r²SCAN run on YAc3O6 (space group R-3) finished: calculated lowest direct bandgap = 3.71 eV, calculated band-gap energy (incl. SOC) = 3.56 eV
r²SCAN run on Rb3NaCd2F9 (space group P-3m1) finished: ΔEf = -2.61 eV atom⁻¹
r²SCAN run on NbVCo2Ge2 (space group Pm, monoclinic) finished: shear modulus = 103 GPa, elastic modulus (E) = 261 GPa, ν = 0.27, density = 7.80 g/cm³, K = 193 GPa, universal elastic anisotropy (AU) = 0.00
r²SCAN run on MgNbPt6 (space group P4/mmm) finished: interband contribution to ε2 at 0.5 eV = 18, interband contribution to ε2 at 0.75 eV = 29, interband contribution to ε2 at 1 eV = 46, interband contribution to ε2 at 1.25 eV = 51, interband contribution to ε2 at 1.5 eV = 41, interband contribution to ε2 at 2 eV = 30